Calculated properties

dielectric-dependent r2SCAN hybrid on r2SCAN geometries run on C (Fd-3m), Ti on C's site at the Lomer edge dislocation, Burgers vector 1/2⟨110⟩, line along ⟨110⟩, glide plane (001), core structure: 5/7 ring, one defect per 10.1 Å of line (remark: the same calculation in r2SCAN missed its lab check in Si; the crystal between the cell's cores is strongly sheared) finished: binding energy to the dislocation in charge state 0 (positive = attractive) = 7.12 eV
HSE06 on r2SCAN geometries run on aluminum arsenide (AlAs) (#216), silicon on the aluminum sublattice at the As-core 90° Shockley partial dislocation, Burgers vector 1/6⟨112⟩, line along ⟨110⟩, glide plane (111), core structure: glide set, with the double-period reconstruction, one defect per 16.1 Å of line (remark: the same calculation in r2SCAN missed its lab check in Si; includes the potential of a charged line, which depends on the cell) finished: binding energy to the dislocation (positive = attractive) at a Fermi level 0.77 eV above the VBM = 0.02 eV, binding energy to the dislocation (positive = attractive) at a Fermi level 1.45 eV above the VBM = 1.55 eV